* hexagonal GaN, vacancy-Be pair (V_Ga–Be_Ga), spin-3/2 center with charge -1 and roughly C1 symmetry: r2SCAN on HSE06 geometries sum of Be atomic spin populations -0.01 electrons, sum of Ga atomic spin populations -0.05 electrons, sum of N atomic spin populations 3.05 electrons